Simulation summary

Compound; Symmetry; System; Functional; Calculated Eg [eV]
Hf2TiSe4Te2; P3m1; (0001) biaxial strain, ε = +2.4%; rev-vdW-DF2; 0.00
Zn2SSe; P3m1; -; HSE06@PBE; 2.35
In2GaN3; I4/mmm; fixed Sc2GaN3 cell; PBEsol0; 2.66
Na2AuP; Cmcm; -; HSE06@PBE; 0.81
monoclinic ZnWO4; -; under uniaxial strain of +1% in the [010] direction; DFT-PBE; 2.82
WGeSi2O8; P3m1; -; revTPSS; 2.59
Sn2ZrTiO6; Pmm2; -1.5% uniaxial strain along [010]; DFT (r2SCAN); 1.79
Ti3NiSi4; Pm; (001) biaxial strain, ε = +1.5%; AM05; 0.00
zinc-blende GeC; F-43m; +3% biaxial strain in the (001) plane, other dimensions held; GLLB-SC; 2.30
InAlPAs; P3m1; (0001) biaxial strain, ε = -1.6%; GW (G₀W₀@LDA); 0.85
MgCd2ZnO4; P3m1; -; DFT-PBE; 0.19
Pt4Tl2Bi3Br3; -; two-dimensional structure, fixed Pt4Tl2Bi3I3 cell; RPBE; 1.20